Simulation summary

C9H6Br3N (P-1) | r2SCAN+rVV10 shifted to the HSE06 gap | refractive index at 589 nm for light polarized at 25° to a: 1.61 | n(589 nm) at 33° from the b axis: 2.03 | refractive index n for 589 nm light polarised at 3° to the c axis: 2.19
Cu₅Pd₄Ge (P1̄, No. 2) | r2SCAN | free-carrier plasma energy without interband screening: 5.26 eV | minimum Drude plasma frequency over polarization directions: 4.30 eV | Q_LSP (−ε′/ε″) at 633 nm: 0.52 | solar absorptance α_s (opaque): 34 % | light transmittance τ_v of a 10 nm layer: 26 % | width of the photon-energy range with hyperbolic dispersion: 0.00 eV
Ba2GaSbO6 (Fm-3m) | r2SCAN | G: 90.1 GPa | tensile modulus: 227 GPa | Poisson's ratio (μ): 0.26 | theoretical density: 7.13 g cm⁻³ | bulk modulus B: 159 GPa | universal anisotropy index (5G_V/G_R + K_V/K_R − 6): 0.86
HfK₂Ge₂O₇ (C2/c, No. 15) | r2SCAN | electron density-of-states effective mass: 0.45 m0 | N_C (300 K): 7.7e+18 cm⁻³ | energy offset of the second conduction band from the first: 0.61 eV | hole effective mass m_h*: 4.3 m0 | hole density-of-states effective mass: 5.9 m0 | valence band effective density of states N_v at room temperature: 3.6e+20 cm⁻³
SnFe₄V (F4̄3m, No. 216) | r2SCAN | C_abs/V of a small sphere in water (400–700 nm): 13 μm²/μm³ | C_abs/V of a small sphere in water (700–1350 nm): 3.0 μm²/μm³
Cu3Ag4 (I4/mmm) | r2SCAN | reflectance at 450 nm: 65 % | reflectance at 550 nm: 76 % | reflectance at 633 nm: 88 % | reflectance at 650 nm: 90 %
RuInCa₂O₆ (C2/m, No. 12) | r2SCAN | calculated band gap: 1.21 eV
IrPtSn2 (P-3m1) | r2SCAN | DOS at E_F with SOC: 0.40 per eV per atom
Cu4ZrSe4 (I-42m) | r2SCAN | energy separation between the two highest valence bands: 0.00 eV
FeW₄Hf₉ (P6₃/mmc, No. 194) | r2SCAN | bulk modulus B: 145 GPa
La₄SiAs₂Se (P2/m, No. 10) | r2SCAN+rVV10 | average Bader volume of La: 23.4 Å³ | average Bader volume of Si: 36.5 Å³ | average Bader volume of As: 35.4 Å³ | average Bader volume of Se: 34.1 Å³
KZnPuSe3 (Cmcm) | r2SCAN+rVV10 | average Bader volume of K: 21.7 Å³ | average Bader volume of Zn: 14.3 Å³ | average Bader volume of Pu: 21.2 Å³ | average Bader volume of Se: 36.4 Å³